Computed values

## TaW₂(001) slab (Fmmm, orthorhombic), slab thickness = 13.5 Å
WC results
electronic DOS in a window of about ±0.2 eV centered on the Fermi energy: 0.591 states/eV per atom

## VSn4S10 (C2/m)
PET-OMat-S+D3(BJ) (machine-learned potential) results
formation enthalpy: -0.58 eV/atom

## In₄B₂P₃As₃ (Cm, monoclinic)
DFT (PBEsol) results
volume per atom: 21.1 Å³/atom

## ordered Hf₀.₂₅Zr₀.₅Ti₀.₂₅O₂ (I4̄2m, tetragonal)
HSEsol results
remark: doubtful: it includes the strain energy of another functional's geometry
enthalpy of mixing ΔH_mix from the I4̄2m end members HfZr₃O₈ and HfTi₃O₈: -23.23 meV/atom

## zinc-blende cadmium(II) sulfide (F4̄3m, cubic)
HSE06@PBE results
calculated electronic band gap: 2.03 eV
measured: band gap = 2.4 eV (sphalerite)

## ordered Hf₀.₂₅Zr₀.₇₅O₂ (Pmm2, orthorhombic), substitutional Ta on the Zr site (Ta_Zr) (site 2 of 2), site fraction 1/6
DFT (PBE) results
remark: doubtful
⟨d_NN⟩ (dopant site, 4-fold coordination): 1.996 Å

## GaAlO3 (R3c), (11-20) surface, 7.3 Å film
DFT-LDA results
VBM depth below vacuum: 7.33 eV

## Bi₄Sb₂Te₉ (C2/m, monoclinic), two-dimensional crystal, 1L
PBE+D3(BJ) results
EA: 4.28 eV

## HfZrTiSiO₈ (Imm2, orthorhombic)
DFT (PBEsol) results
hole conductivity effective mass (directional harmonic mean): 1.784 m_e
G_Hill: 103.3 GPa
polycrystalline Young's modulus (Hill): 268.9 GPa
maximum zone-centre vibrational frequency of the computational cell: 833.6 cm⁻¹
Hill-averaged Poisson ratio: 0.301
v_L (polycrystal): 7.728 km s⁻¹

## CsRbKCrF6 (F-43m)
r2SCAN meta-GGA results
magnetic moment per atom: 0.30 μB per atom

## Fe₃Co(010) slab (Immm, orthorhombic), slab thickness = 4.0 Å
DFT-LDA results
electronic DOS in a window of about ±0.2 eV centered on the Fermi energy: 0.967 states/eV per atom
spin polarization P close to the Fermi level: -64.01 %
largest on-site spin moment: 2.820 μB

## CaF₂ (calcium fluoride) (Pmc2₁, orthorhombic), (010) surface plane, slab thickness = 4.2 Å
HSE06@PBE results
EA: 1.99 eV